NaLiCoF4 (P4122, tetragonal) by PBE+U → magnetic moment 0.00 μB/atom
Ni4TiSiO8 (F-43m) by RPBE → electron effective mass 1.88 m_e
SnC (R3m, rhombohedral), -0.75% equibiaxial strain in (0001) by GGA-PBE → volume 16.2 Å³/atom
ZrTi9Ge6 (Amm2, orthorhombic), external pressure of 3 GPa by GGA-PBEsol → calculated band gap 0.00 eV
D022 NbPd3 (I4/mmm, tetragonal), +1.6% equibiaxial strain in (100) by r²SCAN → density of states within about 0.2 eV of the Fermi level 0.456 states/eV per atom, mean Fermi velocity 4.745 10⁵ m/s, energy relative to the unstrained cell 5.303 meV/atom, mean in-plane stress, positive in tension 3.409 GPa
AlB3N2P2 (R3m, rhombohedral), external pressure of 3 GPa by PET-OMat-S (machine-learned potential) → volume 9.9 Å³/atom
2H delafossite AgCoO2, +1.5% equibiaxial strain in (0001) by HSE (remark: doubtful: the step to a band edge, which was taken from another method's bands, may not hold here) → calculated band gap 2.62 eV
GeSiO4 (F-43m, cubic) by SCAN → electron effective mass 0.49 m_e
Ga5AlN6 (P3m1, trigonal), +1.6% equibiaxial strain in (0001) by PET-OMAD-S (machine-learned potential) → volume 11.5 Å³/atom
Ga2CS (P3m1, trigonal) by GW (G₀W₀@PBE) → calculated smallest direct gap 2.207 eV
ZrSiS4 (Cmmm, orthorhombic) by r2SCAN+rVV10 → density of states within about 0.2 eV of the Fermi level 0.100 states/eV per atom
Zr8Al4CN3 (P-3m1, trigonal) by r²SCAN → formation energy -1.12 eV/atom
Hf2VSnSe8 (P-3m1, trigonal) by r²SCAN (remark: doubtful: it includes the strain energy of another functional's geometry) → formation energy -1.05 eV/atom
In2Al2AsSb3 (Pmm2), +0.8% biaxial strain in the (100) plane by GGA-PBE (remark: doubtful: the gap is so narrow that the bands may be inverted) → hole mass (harmonic mean over directions) 0.057 m_e
rock-salt PbSe (Fm-3m) by r²SCAN → melting point 1293 K [measured: melting point 1065 °C (maximum melting point)]
PdAu (I4/mmm, tetragonal) by SevenNet-l3i5 (machine-learned potential) → formation energy -0.09 eV/atom